Computed values

Compound & Space group & System & Method & Remark & Result \\
\hline
AlCuMg₂(110) surface & No. 99 & 8.5 Å film & WC & - & density of states within about 0.2 eV of the Fermi energy 0.442 states/eV per atom \\
Cu₇Ag₃(110) surface & No. 99 & 3.9 Å film & LDA & doubtful & density of states within about 0.2 eV of the Fermi energy 0.271 states/eV per atom \\
La2InGe & Amm2 & (010) surface, 6.9 Å film & r²SCAN & doubtful: the cell's symmetry or starting geometry may have kept it from a lower structure & density of states within about 0.2 eV of the Fermi energy 1.397 states/eV per atom \\
V2MoPd & - & (110) film, about 11 Å thick & GGA-PBEsol & - & density of states within about 0.2 eV of the Fermi energy 1.067 states/eV per atom \\
ScHfN2 & R-3m & (11-20) surface, 9.5 Å film & GGA-PBEsol & - & density of states within about 0.2 eV of the Fermi energy 0.450 states/eV per atom \\
Cu₅Ni₂Co(112̄0) surface & No. 160 & 3.7 Å film & r²SCAN+rVV10 & doubtful & density of states within about 0.2 eV of the Fermi energy 0.490 states/eV per atom \\
CaLaSe2 & I41/amd & (001) surface, 8.9 Å film & HISS & doubtful: the k-mesh, or the interpolation on it, may be too coarse & density of states within about 0.2 eV of the Fermi energy 0.231 states/eV per atom \\
Ti3Zn2Ga & Cmmm & (100) surface, 7.9 Å film & vdW-DF2 & - & density of states within about 0.2 eV of the Fermi energy 1.219 states/eV per atom \\
PtCo₅Mn₆(001) surface & No. 71 & 6.1 Å film & HISS & - & density of states within about 0.2 eV of the Fermi energy 0.291 states/eV per atom; spin polarization P close to the Fermi level -19.07 %; largest atomic spin magnetic moment 4.143 Bohr magnetons \\
ZrMgSb₂ & No. 164 & - & MS-B86bl & - & density of states within about 0.2 eV of the Fermi energy 0.324 states/eV per atom; mean Fermi speed 5.710 10⁵ m/s \\
Zr4TaC4 & I4/m & (100) surface, 3.6 Å film & GGA-PBEsol & - & density of states within about 0.2 eV of the Fermi energy 0.963 states/eV per atom \\
Cu₄Au₅ & - & film with its surfaces parallel to the (001) planes, about 7 Å thick, with Zn for the outermost Au & GGA-PBEsol & doubtful & density of states within about 0.2 eV of the Fermi energy 0.395 states/eV per atom \\